At the LAK on r2SCAN geometries level, an H atom (of a hydroxyl; nearest O at 0.970 and 2.51 Å; its O has Ga at 1.95 Å (which has 3 O), Zn at 2.05 Å (4 O)) at interstitial H (charge -1; as a hydroxyl; nearest metals Ga at 2.5 Å, Zn at 2.6 Å, Zn at 2.7 Å, Ga at 2.7 Å and Ga at 3.6 Å) in amorphous Ga-Zn oxide (Ga:Zn = 1:1) (remark: such values missed their lab check, which had only other elements; a learned potential made the glass; metals trap two of the electrons; includes a lasting rearrangement of the glass) shows a nuclear quadrupole coupling constant C_Q of ²H of 0.290 MHz and an electric field gradient asymmetry parameter of 0.04. At the LAK on r2SCAN geometries level, an H atom (of a hydroxyl; nearest O at 1.007 and 1.60 Å; its O has Ga at 1.97 Å (which has 5 O), In at 2.22 Å (6 O), In at 2.36 Å (6 O)) at interstitial H (charge -1; as a hydroxyl; nearest metals Ga at 2.4 Å, In at 2.7 Å, Ga at 2.8 Å, Ga at 3.0 Å and Ga at 3.0 Å) in amorphous In-Ga-Zn-O (In:Ga:Zn = 3:2:1) (remark: such values missed their lab check, which had only other elements; a learned potential made the glass; metals trap two of the electrons, and in HSE06 such forms are almost never as stable as charge +1) shows a nuclear quadrupole coupling constant C_Q of ²H of 0.174 MHz and an electric field gradient asymmetry parameter of 0.11.